Simulation summary

Q: What does r²SCAN give for triclinic ReW3FeCo3Cs8N14 (space group P1)?
A: The maximum magnetic moment on an individual atom is 2.74 Bohr magnetons and the saturation magnetisation μ_0M_s is 0.00 T.

Task: estimate the r²SCAN result for rhombohedral Ga4Ag3O8 (space group R-3m).
Answer: V/N 12.5 Å3/atom

Q: What does HSE06 give for orthorhombic KBa5PoB3O9 (space group Iba2)?
A: The net magnetization is 0.00 Bohr magnetons per atom.

Task: estimate the r²SCAN+rVV10 result for the (001) surface of KB2C4N (space group P-1) (remark: may be polar).
Answer: surface energy σ 0.36 J m-2

Experiment gives BaTiO3 (P4mm) a Young's modulus of 110 GPa (ceramic, poled). Experiment gives BaTiO3 (tetragonal, P4mm) a shear modulus of 67 GPa (polycrystal, 293 K).
Task: estimate the r²SCAN result for hexagonal BaTiO3 (space group P63/mmc).
Answer: shear elastic modulus 85 GPa and modulus of elasticity 216 GPa

Task: estimate the the study of doping limits (r²SCAN, against HSE06's band edges) result for tetragonal Ga3TlN4 (space group I-42m).
Answer: Fermi-level limit for hole doping, measured upward from the top of the valence band 0.15 eV and n-type doping limit below the CBM -1.46 eV

Task: estimate the r²SCAN+rVV10 result for tetragonal digallium pentatelluride (space group I4/m).
Answer: ΔHf -0.29 eV/atom

Task: estimate the r²SCAN0 result for rhombohedral Pd7Zn6PbF42 (space group R-3).
Answer: ΔHf -1.94 eV/atom

Task: estimate the the study of adsorption in HSE06 (starting from r²SCAN's structures) result for tetragonal Au4Y(121) surface (space group I4/m).
Answer: HSE06 adsorption energy of O 0.78 eV

Task: estimate the r²SCAN result for triclinic ThLa22BaOTe47 (space group P1).
Answer: calculated bandgap energy 0.11 eV

Q: What does r²SCAN give for AgTiO2F (space group Ima2)?
A: The mass per unit volume is 5.89 g/cm³ and the cohesive energy per atom is 5.28 eV/atom.

Q: What does r²SCAN give for monoclinic Ru2Tm5(110) surface (space group C2/c)?
A: The surface energy σ is 1.30 J m-2.

Task: estimate the r²SCAN+U+rVV10 result for spinel dilithium molybdate(100) surface.
Answer: E_vac − E_VBM 7.68 eV

Q: What does r²SCAN+rVV10 give for Cs5Cu2In2ReSe10 (space group C2/c)?
A: The B0 is 17 GPa.

Q: What does r²SCAN+rVV10 give for orthorhombic actinium triiodide(011) surface (space group Cmcm) (remark: perhaps lowered by a distortion)?
A: The surface energy σ is 0.24 J m-2.

Q: What does HSE06 give for Mg4TeSe3 (space group R-3m)?
A: The calculated smallest direct band-gap energy Eg,dir is 2.10 eV.

Task: estimate the r²SCAN result for triclinic Pt2Ni3 (space group P-1).
Answer: ΔHf -0.08 eV/atom

Q: What does r²SCAN give for a neutral N vacancy in Ti2W3N5 (space group Amm2)?
A: The net magnetic moment of the vacancy supercell relative to the pristine supercell is 0.00 Bohr magnetons.

Q: What does HSE06 give for CoNbO4 (space group I41md)?
A: The calculated bandgap energy is 3.28 eV.

Task: estimate the RPBE against the same mixture relaxed again result for Ta6In3C4 (space group P-6m2) (compare: mixture).
Answer: RPBE formation energy with respect to the mixture of competing phases 64 meV per atom

Task: estimate the r²SCAN result for hexagonal AlWCN(10-11) surface (space group P6_3mc) (remark: may be polar).
Answer: surface energy σ 3.05 J m-2

Task: estimate the band alignment in G0W0 (on r²SCAN's bands) result for orthorhombic GaOF(001) surface (space group Pmmn).
Answer: quasiparticle ionisation energy (IE) from G_0W_0 9.81 eV and E_vac − E_CBM (G0W0, most stable face) 4.05 eV

Task: estimate the r²SCAN result for monoclinic Be15Au22Ir10 (space group P2/m).
Answer: ΔHf -0.32 eV/atom

Task: estimate the r²SCAN result for monoclinic SrMo2O12As2(010) surface (space group P2_1/c).
Answer: surface energy σ 0.36 J m-2

Task: estimate the r²SCANh result for cubic NiB32As32 (space group P-43m).
Answer: net magnetization 0.00 Bohr magnetons per atom

Task: estimate the r²SCAN result for Ti3V2Re4Pd (space group P4/mmm).
Answer: shear elastic modulus 109 GPa and modulus of elasticity 285 GPa

Q: What does r²SCAN+U give for orthorhombic Cr3Tl2O12 (space group Pbcn)?
A: The net magnetization is 0.00 Bohr magnetons per atom.

Task: estimate the r²SCAN result for Sc2NiSi2 (space group C2/m).
Answer: V/N 16.1 Å3/atom

Q: What does r²SCAN give for triclinic TlBa6Sr6O26(1-12) surface (space group P-1) (remark: may be polar)?
A: The surface energy σ is 0.52 J m-2.

Q: What does r²SCAN give for orthorhombic Nb3CsO8(010) surface (space group Cmcm)?
A: The H2O adsorption energy (r2SCAN) is -0.62 eV.

Task: estimate the r²SCAN result for LiYb2YSeS3 (space group Pnma).
Answer: V/N 22.0 Å3/atom

Q: What does r²SCAN give for triclinic Na11Sb3S16(011) surface (space group P1)?
A: The surface energy σ is 0.24 J m-2.